compound, symmetry, case, functional, remark, result, experiment
Cu6Si2O7, C2/m, -, GW (G0W0@r2SCAN), -, theoretical minimum direct energy gap 1.265 eV, -
AuSn4, I41/a, -, r2SCAN, -, mean density of states in a window of roughly ±0.2 eV centred on E_F 0.478 states/eV per atom; energy per atom referenced to the Ccce structure 46.91 meV atom⁻¹, -
Fe7Ni3, C2/m, -, BEEF-vdW, -, total magnetic moment per atom 1.90 μB per atom, "Fe0.7Ni0.3 (alloy, fcc, Fm-3m): saturation moment per atom = 1.16 μB (powder, 5 K, 5 μm single-crystal particles, magnetization curve extrapolation)"
Hf2Sn, I4/mcm, -, PET-OMAD-S (machine-learned potential), -, wavenumber of the lowest-lying optical phonon at the Brillouin zone centre (negative if imaginary) 43.26 cm⁻¹, -
Be2HgZn2Se5, R3m, uniaxially strained by -0.75% along [11-20], r2SCAN, -, volume per atom 21.7 Å³ per atom, -
TlYbSe2, P63/mmc, -, PBEsol, 4f levels left out, theoretical minimum direct energy gap 1.913 eV, -
Al2SiO5, Cmcm, -, SCAN+rVV10, -, formation energy from the elements -3.24 eV atom⁻¹, "Al2SiO5 (sillimanite, Pnma): formation enthalpy = -3.3525 eV/atom (298 K)"
Hf3SnSe7Te, P3m1, -, rev-vdW-DF2, -, volume per atom 26.0 Å³ per atom, -